Calculated properties

r-TiO$_2$ (rutile phase), Imma-symmetry film with +0.5% equibiaxial strain in the (110) plane | DD-PBE0 on r2SCAN+rVV10 geometries (remark: not checked against measurements; its symmetry isn't settled) | theoretical energy band gap 3.01 eV
wurtzite-type AlN with chromium substituted on 4.17% of the cation sites, no applied stress, one quasirandom Al$_{46}$Cr$_2$N$_{48}$ supercell, lowest-energy route found for polarity inversion of 48 f.u., path unconstrained | HSE06 on r2SCAN+rVV10 geometries | theoretical energy band gap (at the transition state) 2.39 eV
wurtzite-type GaN with ytterbium substituted on 4.17% of the cation sites, zero external stress, random alloy modelled by one Ga$_{46}$Yb$_2$N$_{48}$ SQS | HSE06 on r2SCAN+rVV10 geometries (remark: this method missed its lab check; 4f levels left out) | theoretical energy band gap (counting any defect levels) 3.28 eV
indium-doped AlN, rocksalt phase, doping level 41.7% of cation sites, zero external stress, random alloy modelled by one Al$_{28}$In$_{20}$N$_{48}$ SQS | HSE06 on r2SCAN+rVV10 geometries (remark: this method missed its lab check) | theoretical energy band gap (counting any defect levels) 3.29 eV
wurtzite-type GaN with yttrium substituted on 33.3% of the cation sites, stress-free, single Ga$_{32}$Y$_{16}$N$_{48}$ special quasirandom structure, collective polarization reversal through the hexagonal-BN-like intermediate | HSE06 on r2SCAN+rVV10 geometries | theoretical energy band gap (at the transition state) 2.25 eV
Pt$_3$I$_8$ (P4$_1$2$_1$2, #92) | rev-vdW-DF2 (remark: on a k-mesh that can miss the band edges) | theoretical energy band gap 0.64 eV
wurtzite-type ZnO with calcium substituted on 16.7% of the cation sites, zero external stress, random alloy modelled by one Zn$_{40}$Ca$_8$O$_{48}$ SQS | DFT-HSE06 (remark: this method missed its lab check) | theoretical energy band gap (counting any defect levels) 2.94 eV
polar orthorhombic (Pca21) Hf$_{0.5}$Zr$_{0.5}$O$_2$ with Al on 6.25% of the cation sites and compensating vacancies on 1.56% of the O sites, lattice-matched to the polar phase's (001) plane under -1% biaxial strain, own minimum-energy orientation, cation disorder from a single Hf$_{15}$Zr$_{15}$Al$_2$O$_{63}$ SQS | HSE06 on r2SCAN+rVV10 geometries (remark: not checked against measurements) | theoretical energy band gap (counting any defect levels) 5.23 eV
Sc,Nb-codoped polar orthorhombic HfO$_2$ (Pca2₁) with 3.12% Sc and 3.12% Nb on the cation sites, zero external stress, single Hf$_{30}$ScNbO$_{64}$ SQS cell, concerted ferroelectric switching by O migration across the cation layers via Pbcm | HSE06 on r2SCAN+rVV10 geometries | theoretical energy band gap (at the transition state) 4.80 eV
bilayer of α-In2Se3 (fourfold side down) on α-In2Se3 (fourfold side up) in AcBbA BaAcB stacking, stacking notation starts at the bottom, capitals mark anions | HSE06 on r2SCAN+rVV10 geometries (remark: not checked against measurements) | theoretical energy band gap 1.29 eV
HfO$_2$:La (monoclinic P21/c, 6.25 cat.% La, compensating V_O at 1.56% of O sites, dopants sequentially filling adjacent cation planes ⊥ polar-phase c axis), unstrained Hf$_{30}$La$_2$O$_{63}$ supercell | DFT-PBEsol (remark: not checked against measurements) | theoretical energy band gap (counting any defect levels) 3.53 eV
perovskite CaTiO3 with 1 Mg for Ti and 1 O vacancy in 8 formula units, lowest arrangement found, stress-free, space group P1 | DFT-PBEsol (remark: not checked against measurements) | theoretical energy band gap 2.35 eV
TiO$_2$ (anatase, 16 f.u.) with Ca on 1 of the Ti sites and F on 2 of the O sites, space group P$\bar{4}$m2, lowest-energy configuration sampled, fully relaxed at zero pressure | HSE06 on r2SCAN+rVV10 geometries (remark: not checked against measurements) | theoretical energy band gap 3.74 eV
3-layer stack of MoSi2N4 in AbBcBbA CaAbAaC AcCbCcA stacking, stacking notation starts at the bottom, capitals mark anions | r2SCAN+rVV10 (remark: not checked against measurements) | theoretical energy band gap 1.72 eV
polar orthorhombic (Pca21) HfO2 with Al on 6.25% of the cation sites and compensating vacancies on 1.56% of the O sites, clamped to the polar phase's (001) plane at 0% biaxial strain, in its own lowest orientation, one quasi-random Hf30Al2O63 cell | DFT-PBEsol (remark: not checked against measurements) | theoretical energy band gap (counting any defect levels) 3.78 eV
bilayer of WSSe (S-W-Se from the bottom) on MoSSe (S-Mo-Se from the bottom) in AbA CbC stacking, atomic planes listed from the bottom, A/B/C for anions, layers strained to share one in-plane unit cell | HSE06 on r2SCAN+rVV10 geometries (remark: not checked against measurements) | theoretical energy band gap 1.61 eV
SrTiO$_3$ perovskite, (110) film at -3% biaxial strain, space group Imm2 | r2SCAN+rVV10 (remark: not checked against measurements) | theoretical energy band gap 2.41 eV
wurtzite-structure GaN containing 25 at.% zinc and 25 at.% titanium relative to total cations, zero external stress, random alloy modelled by one Ga$_{24}$Zn$_{12}$Ti$_{12}$N$_{48}$ SQS | DFT-HSE06 (remark: this method missed its lab check) | theoretical energy band gap (counting any defect levels) 2.48 eV
polar orthorhombic HfO$_2$ (space group 29) with a cation-site Ce fraction of 12.5%, zero stress, single Hf$_{28}$Ce$_4$O$_{64}$ SQS, homogeneous polarization switching via the tetragonal phase | HSE06 on r2SCAN+rVV10 geometries | theoretical energy band gap (at the transition state) 4.04 eV
Gd,Ge-codoped polar orthorhombic (Pca2_1) HfO$_2$ with Gd on 12.5% and Ge on 6.25% of the cation sites and compensating vacancies on 3.12% of the O sites, zero external stress, random alloy modelled by one Hf$_{26}$Gd$_4$Ge$_2$O$_{62}$ SQS | DFT-HSE06 (remark: not checked against measurements; 4f levels left out) | theoretical energy band gap (counting any defect levels) 5.37 eV
heterobilayer with MoS$_2$ on top of polar CuGaP$_2$Se$_6$, cells: 2×2 on 1×1, polar layer: strained to match, dipole toward MoS$_2$, Cu side at the interface | HSE06 on r2SCAN+rVV10 geometries (remark: not checked against measurements) | theoretical energy band gap 1.93 eV
parallel bilayer of CdI2-type ZnCl2 on H-MoTe2 in AbA CaB stacking, atomic planes listed from the bottom, A/B/C for anions, layers strained to share one in-plane unit cell | rev-vdW-DF2 (remark: not checked against measurements) | theoretical energy band gap 1.12 eV
wurtzite-structure GaN containing 25 at.% magnesium and 12.5 at.% niobium relative to total cations, stress-free, single Ga$_{30}$Mg$_{12}$Nb$_6$N$_{48}$ special quasirandom structure, collective polarization reversal through the hexagonal-BN-like intermediate | HSE06 on r2SCAN+rVV10 geometries | theoretical energy band gap (at the transition state) 1.97 eV
antipolar orthorhombic (Pbca) HfO$_2$ co-doped with 6.25 cat.% Al and 6.25 cat.% Nb, zero external stress, random alloy modelled by one Hf$_{28}$Al$_2$Nb$_2$O$_{64}$ SQS | DFT-r2SCAN (remark: not checked against measurements) | theoretical energy band gap (counting any defect levels) 3.48 eV